Simulation summary

r2SCAN meta-GGA run on Ag₉Mg₂Ba (I4₁/amd) finished: cell volume per atom = 20.4 Å3/atom